With r2SCAN+U+rVV10, we obtain for bismuth nickel manganese oxide [C2/c] a modulus of rigidity (G) of 74 GPa and a Young's modulus (Y) of 190 GPa.
With r2SCAN, we obtain for In₂AgSbTe₂ [I4̄m2] a modulus of rigidity (G) of 16 GPa and a Young's modulus (Y) of 43 GPa.
Calculations on Rb₃O₄F [Immm] with r2SCAN yield a modulus of rigidity (G) of 10 GPa and a Young's modulus (Y) of 27 GPa.
Calculations on silver indium telluride [P4̄m2] with r2SCAN+rVV10 yield a modulus of rigidity (G) of 13 GPa and a Young's modulus (Y) of 37 GPa.
Calculations on NiGd₂BaO₅ [Immm] with r2SCAN yield a modulus of rigidity (G) of 70 GPa and a Young's modulus (Y) of 180 GPa.
Calculations on CaBi4O8 [P-1] with r2SCAN yield a modulus of rigidity (G) of 25 GPa and a Young's modulus (Y) of 66 GPa.
Calculations on D022 Ni₃V with r2SCAN yield a modulus of rigidity (G) of 110 GPa and a Young's modulus (Y) of 287 GPa.
Calculations on Th₂AsON [P3m1] with r2SCAN yield a modulus of rigidity (G) of 74 GPa and a Young's modulus (Y) of 188 GPa.
With r2SCAN, we obtain for ZnFe [P4/mmm] a modulus of rigidity (G) of 55 GPa and a Young's modulus (Y) of 147 GPa.
With r2SCAN, we obtain for GaZnAgTe₃ [I4̄2d] a modulus of rigidity (G) of 20 GPa and a Young's modulus (Y) of 53 GPa.
Calculations on Ti2Si3 [Fmmm] with r2SCAN yield a modulus of rigidity (G) of 103 GPa and a Young's modulus (Y) of 247 GPa.
Calculations on ScNiB2 [Pnma] with r2SCAN yield a modulus of rigidity (G) of 148 GPa and a Young's modulus (Y) of 355 GPa.